Simulation summary

compound, space group, case, method, result
Nb2Si3C5, #119, "biaxial ε_∥ = -1.2%, (001) plane", r2SCAN, "density of states within about 0.2 eV of the Fermi level 0.241 states/eV per atom; energy relative to the unstrained cell 4.040 meV/atom; mean in-plane stress, positive in tension -4.422 GPa"
Fe2PtCoNi4, P4/mmm, -, LDA, elastic constant C13 201.6 GPa; elastic constant C33 356.3 GPa; elastic constant C44 158.4 GPa; largest spin moment on one atom 2.772 μB; magnetocrystalline anisotropy (positive for an easy axis) -0.005 meV/atom; magnetocrystalline anisotropy per volume (positive for an easy axis) -0.076 MJ/m³